* Al(C₂H₅)₂F(ads) → Al(C₂H₅)F(ads) + C₂H₅(ads) on mixed-terminated (Al/Rh) RhAl(110): r2SCAN+rVV10//rev-vdW-DF2 (remark: this method puts whole depositions too far uphill) reaction energy (each species adsorbed separately) 0.00 eV
* c-Si, substitutional C dopant neighboring a substitutional Pt dopant (C_Si–Pt_Si), charge 0, C3v symmetry, local vibrational mode: the highest of 2, 2-fold degenerate: r2SCAN meta-GGA share of the mode's kinetic energy (on the defect's C) 0.77, share of the mode's kinetic energy (on a Si 1.94 Å from the defect's C) 0.08, share of the mode's kinetic energy (on a Si 1.96 Å from the defect's C, the higher in share of 2 such) 0.07, share of the mode's kinetic energy (on a Si 1.96 Å from the defect's C, the lower in share of 2 such) 0.07